When the Ba_{Hf}-S_{O} complex in monoclinic HfO2 (charge +1, spin 1/2, on the O site with 3 Hf at a mean 2.08 Å, about C1 symmetry, nucleus: O with 3 Hf at 2.04 to 2.13 Å, 2.46 Å from the atom with the most spin) is calculated with hybrid DFT (HSE06) (remark: this charge is never the stable one), the isotropic ¹⁷O hyperfine constant A_iso is -29.9 MHz, the ¹⁷O anisotropic hfi parameter (A∥ − a)/2 is -15.6 MHz, the oxygen-17 quadrupole coupling constant (QCC) is 1.22 MHz, the nuclear quadrupole coupling asymmetry η is 0.57, the atomic spin population (Voronoi partitioning) is 0.095 electrons and the atomic s spin population ρ_s (PAW sphere) is 0.004 electrons.
When Ca on Al's site next to Hf on Al's site in α-Al2O3 (R-3c) (charge -1, spin 1/2, about C3 symmetry, nucleus: O with 3 Al at 1.83 to 1.97 Å and 1 Hf at 2.06 Å, 2.06 Å from the atom with the most spin, mean of 3 alike) is calculated with r2SCAN on HSE06 geometries (remark: in a test radical the isotropic part was over 25% off the all-electron value), the isotropic ¹⁷O hyperfine constant A_iso is -2.07 MHz and the ¹⁷O anisotropic hfi parameter (A∥ − a)/2 is -2.93 MHz.